We ran PBEsol ΔSCF on r²SCAN+rVV10 geometries on an Al atom (in AlCl2; bonded to 2 Cl, and to O and Ir of the surface) of reacted AlMeCl2 (split into AlCl2 (on Ir and O) and CH3 (on O)) on (2×2) phase of fcc-site O on Ir(111) at 1/4 ML coverage (adsorbate coverage of 0.98 per nm²) (remark: its lab check passed, but had no case like this; its calibration, in a metal, may not carry over; other products may be lower) and found that its BE(Al 2p3/2) relative to the Fermi edge with single-line experimental calibration is 73.19 eV.